{"compound": "aqueous [Au(CH3N5)2(OH)2]⁺", "system": "square planar, singlet, ligand bound by 2 ring N, protonated at ring N ×2; ligand, in any protonation state: 5-aminotetrazolate", "method": "B3LYP-D4/C-PCM with no outer waters", "oxygen–hydrogen bond length for the most positive hydrogen [angstrom]": 0.972, "ZPE [kJ/mol]": 418.5, "coordination number of the Au center": 4}
{"compound": "zinc-blende BP", "space_group": "F4̄3m", "system": "substitutional Rh on the B site (Rh_B)", "method": "DD-RSH-CAM", "shortest Rh–P separation, defect charge +2 [angstrom]": 2.17, "Rh displacement from the ideal lattice site, charge state +2 [angstrom]": 0.10, "shortest Rh–P separation, defect charge +1 [angstrom]": 2.17, "Rh displacement from the ideal lattice site, charge state +1 [angstrom]": 0.10, "shortest Rh–P separation, defect charge 0 [angstrom]": 2.13, "Rh displacement from the ideal lattice site, charge state 0 [angstrom]": 0.32}
{"compound": "Al(CH₃)₂Cl·CH₃C(O)OH adduct preceding gas-phase protolysis to Al(CH₃C(O)O)(CH₃)₂ and HCl", "system": "singlet state", "method": "ωB97X-D3(BJ)", "ΔS with respect to the free reactants at 298 K and 1 bar [J/(mol K)]": -175.9, "total Hirshfeld charge of the reactant 1 fragment [e]": -0.22}
{"compound": "S diffusion along the coincidence interface of Cu(111) with Ta-terminated trigonal Ta2N(0001)", "system": "lattices matched 13:9 by surface cells, in-plane rotation 13.9°, Ta₂N lattice strained to fit by -1.2% and -1.2%", "method": "PBEsol", "remark": "the same calculation in r2SCAN missed its lab check; an idealized interface", "S_Cu–V_Cu pair migration barrier along [1̄01] [eV]": 1.62, "S_Cu–V_Cu pair migration barrier along [12̄1] [eV]": 1.62}
{"compound": "amorphous InGaZnO_x (In/Ga/Zn molar ratio 1/4/1)", "system": "O atom (bonded to 2 Ga and 1 Zn; 3.99 Å from the defect) at an O vacancy with one H 2.6 Å away (charge -1; as H on metal; the missing O was bonded to 1 In and 2 Ga; the metals nearest to the vacant site are Ga at 1.4 Å, In at 1.9 Å, Ga at 2.1 Å, Zn at 3.1 Å and Ga at 3.4 Å)", "method": "LAK on r²SCAN geometries", "remark": "such values missed their lab check; a learned potential made the glass; metals trap two of the electrons, and in HSE06 such forms are almost never as stable as charge +1", "¹⁷O quadrupole coupling C_Q (eQV_zz/h) [MHz]": 5.26}
{"compound": "5 Ti(N(CH₃)₂)4 + 3 SiCl₄ → Ti₅Si₃ + 20 CH₃NCH₂ + 4 H₂ + 12 HCl (Ti₅Si₃ solid, all other species gaseous)", "method": "ωB97M(2) with measured sublimation enthalpies and rev-vdW-DF2's formation energy of the solid", "remark": "the same calculation in ωB97M-V missed its lab check", "heat of reaction at 298 K (ΔH) [eV]": 31.54}
{"compound": "N3≡Ga• dangling bond near the Al₂SiO₅/GaN(0001) interface", "system": "0.9 Å into the GaN from interface 1, the Ga face, (0001), of GaN against Al2SiO5, total charge 0, reaction: among the atoms of Ga• + H2, a step that breaks H-H and forms Ga-H", "method": "r2SCAN", "remark": "one path at one site in one model; a more direct path may be much lower; not checked against measurements", "forward activation energy [eV]": 0.61}
{"compound": "reaction AlCpI* → Al(Cp)* + I* on Al-terminated D023-ZrAl3(110)", "method": "RPBE//rev-vdW-DF2", "remark": "this method puts whole depositions too far uphill", "reaction energy relative to isolated adsorbed species, without coadsorbate interactions [eV]": -0.37}
{"compound": "α-Al₂O₃", "system": "substitutional Au on the Al site (Au_Al), charge -1, spin 1/2, about C1 symmetry, nucleus: O with 3 Al at 1.77 to 1.88 Å and 1 Au at 2.15 Å, 2.15 Å from the atom with the most spin", "method": "DD-PBE0 on HSE06 geometries", "a_iso(¹⁷O) [MHz]": 7.21, "anisotropic ¹⁷O hyperfine coupling constant b (A∥ = a + 2b) [MHz]": 1.12, "¹⁷O C_Q [MHz]": 2.05, "net unpaired spin inside the atomic Voronoi polyhedron [electrons]": -0.007}
{"compound": "the aqueous cleavage of the Si-O bond of Si(OSiH3)2(O⁻)-OSiH3 (a cluster model of SiO2 in an alkali) by acid hydrolysis with H3O⁺", "system": "3 further explicit waters, etchant at 1 mol/L, associative path", "method": "ωB97M-V/C-PCM//B3LYP-D4", "remark": "this method missed its lab check; in ωB97M-V/SMD it lies below a neighboring minimum, so is no barrier from that side", "Gibbs free energy of the first transition state (Si-O bond formation) relative to the separated reactants at 25 °C [kJ/mol]": -43.7, "relative Gibbs energy of TS2 (hydrogen transfer, 25 °C, separated reactants as zero) [kJ/mol]": -18.0, "Gibbs free energy of TS3 (H transfer) relative to the separated reactants at 25 °C [kJ/mol]": -21.8}
{"compound": "β-Ga₂O₃", "system": "substitutional Fe on the Ga site (Fe_Ga), charge -1, spin 2, on the Ga site with 6 O at a mean 2.00 Å, about Cs symmetry, nucleus: Ga with 4 O at 1.80 to 1.88 Å, 3.28 Å from the atom with the most spin, mean of 2 alike", "method": "HSE06", "remark": "rough, as it's sensitive to the k-mesh; the isotropic part lacks core polarization", "smallest-magnitude principal value of the ⁶⁹Ga hyperfine tensor [MHz]": 1.47, "intermediate-magnitude principal value of the ⁶⁹Ga hyperfine tensor [MHz]": 1.99, "gallium-69 hyperfine parameter along the principal axis of strongest coupling [MHz]": 3.11}
{"compound": "wurtzite GaN", "space_group": "P63mc", "system": "Cd on Ga's site next to Zn on Ga's site, net spin 2 μB at charge 0 and 1 μB at charge -1", "method": "DD-r²SCAN", "remark": "from an extrapolated curve; such barriers missed their lab check, and real ones can be far lower", "height of the crossing point above the initial-state minimum in the configuration coordinate diagram, hole capture at q = -1 [eV]": 0.08, "activation barrier for capture of a hole at charge -1, Marcus model [eV]": 0.03}
{"compound": "gas-phase reaction Mo(OH)Cl₄ + H₂O → Mo(OH)₂Cl₃ + HCl", "method": "r²SCAN-D4//ωB97X-D3(BJ)", "remark": "the same calculation in ωB97M-V missed its lab check on activation energies; the saddle lies below the separated products", "enthalpic barrier at 298 K from infinitely separated reactants along the doublet reaction path [kJ/mol]": -5.6}
{"compound": "Ir_2 on H-terminated Ge(100)-(2×1), one H per dimer atom", "system": "minimum-energy geometry found, adsorbate–surface reaction allowed", "method": "r²SCAN+rVV10", "remark": "it reacts with the surface, and a lower structure may well be missing", "shortest Ir-Ir distance in the cluster [angstrom]": 2.86, "distance to the nearest surface H atom [angstrom]": 1.54, "total Bader charge of the cluster [e]": -1.05, "cluster adhesion energy referenced to the unrelaxed gas-phase cluster in its supported shape (positive means bound) [eV]": 10.26}
{"compound": "amorphous InGaZnO_x (In/Ga/Zn molar ratio 2/3/1)", "system": "Ga atom (bonded to 5 O; 3.62 Å from the defect) at an O vacancy holding one H (charge -1; as H on metal; the missing O was bonded to 1 In, 2 Ga and 1 Zn; nearest metals In at 1.6 Å, Ga at 2.0 Å, Ga at 2.1 Å, Zn at 2.7 Å and Ga at 3.5 Å)", "method": "r2SCAN", "remark": "such values missed their lab check; a learned potential made the glass; it may ionize in a larger cell; metals trap two of the electrons, and in HSE06 such forms are almost never as stable as charge +1", "C_Q(⁷¹Ga) [MHz]": 9.6, "η_Q": 0.17}
{"compound": "one adsorbed Al atom at an A-type step (square microfacet) of Al(111) with an alternating Al–In step edge", "method": "transition-state theory on r²SCAN+rVV10", "remark": "this method missed its lab check on barriers; the adatom is metastable, as it's lower once it enters or rearranges the surface; the added element's arrangement is assumed", "hop-over (roll-over) step-descent rate per path at 25 °C [s⁻¹]": 1200, "hop-over (roll-over) step-descent rate per path at 100 °C [s⁻¹]": 100000, "hop-over (roll-over) step-descent rate per path at 250 °C [s⁻¹]": 1.6e+07, "hop-over (roll-over) step-descent rate per path at 400 °C [s⁻¹]": 2.6e+08}
{"compound": "F/α-cristobalite SiO₂(101) at a coverage of 4.9 nm⁻²", "system": "etch step (*O)2SiF2 + CF3(g) → (*O)SiF2• + *OCF3 (CF3• breaking the Si-O back bond, from the O side; once the site has reacted with 1 HF), simulation cell of 1.63 nm²", "method": "RPBE//r²SCAN+rVV10", "remark": "not checked against measurements; other bonds change too", "reaction energy from separated reactants to product [eV]": 0.67}
{"compound": "a free-standing (101) film of 6 cation layers cut from tetragonal (P42/nmc) Hf0.5Zr0.5O2", "system": "indexed on a 3.6 × 3.6 × 5.2 Å cell, Hf and Zr in alternate planes, 1×2 cell, bare, doped with 2 La for Hf and 1 O vacancy per 90 Å² cell, dopants in the middle layers", "method": "r²SCAN+rVV10", "remark": "not checked against measurements; the doped film is only metastable", "La dissolution energy from hexagonal-phase La₂O₃, with monoclinic HfO₂ as by-product [eV per La]": 0.185}
{"compound": "aqueous cleavage of the Si-N bond of Si(OSi(OH)3)(OH)2-NHSiH3 (a cluster model of nitride with silica on it) by H2F3⁻", "system": "plus 3 explicit H2O, etchant conc. 1 M, proceeding associatively", "method": "ωB97M-V/C-PCM//B3LYP-D4", "remark": "this method missed its lab check; the change with temperature is unreliable; ωB97M-V's Si-N barriers are far below those from measured etch rates", "log10 of the Eyring rate constant per bond (s⁻¹) at 80 °C and 1 M etchant": 4.9}
{"compound": "the aqueous cleavage of the Si-Si bond of SiH(OSiH3)(SiH3)-SiH3 (a cluster model of silicon's native oxide) by NH2O⁻", "system": "3 further explicit waters, etchant at 1 mol/L, associative path", "method": "LC-ωPBE-D3(BJ)/SMD//B3LYP-D4", "remark": "this method missed its lab check; the change with temperature is unreliable", "log10 of the Eyring rate constant per bond (s⁻¹) at 80 °C and 1 M etchant": 3.0}
{"compound": "Ti impurity at the coincidence-matched Ir(111)/Ta(110) (bcc) heterointerface", "system": "solute coverage 1 atom per 0.77 nm², 6:5 coincidence cell, 19.5° rotation, Ta strained 0.8% and -1.3%", "method": "PBEsol", "remark": "the same calculation in r2SCAN missed its lab check; an idealized interface, with no sites tried inside the Ta; the conductor would break within itself first", "effect of solute on work of separation, per solute atom, Rice-Wang (positive = cohesion-enhancing, negative = embrittling), Ir-side fracture surface carrying the solute [eV]": -0.46}
{"compound": "initially bare Si(111), with adatoms and rest atoms (2×2), then modified (added H: 15.6 per nm²)", "system": "recoil ejection of SiH3 from the surface, kick along the outward normal to the group SiH3 as a whole, which has 1 Si-Si bond to the surface and whose Si lies 0.73 Å below the highest atom, 1.54 nm² cell at 0 K", "method": "HSE06 on r²SCAN geometries", "remark": "the same calculation in r2SCAN missed its lab check on differences between elements' cohesive energies", "unrelaxed removal energy of neutral SiH₃ (all atoms fixed) [eV]": 3.02}
{"compound": "HfC", "space_group": "Fm3̄m", "system": "Ga in an interstitial position (Gaᵢ)", "method": "optB86b-vdW on r²SCAN geometries", "remark": "not checked against measurements", "Ga defect formation energy (reference: elemental bulk Ga) [eV]": 7.06}
{"compound": "Sc- and Mo-codoped o-ZrO₂ (Pca2₁), Sc at 6.25% and Mo at 3.12% of the cation sublattice", "system": "zero stress, single Zr₂₉Sc₂MoO₆₄ SQS, lowest-energy unconstrained switching path found, 32 f.u. reversed", "method": "r2SCAN", "remark": "not checked against measurements", "ferroelectric switching barrier [meV per formula unit]": 26.9}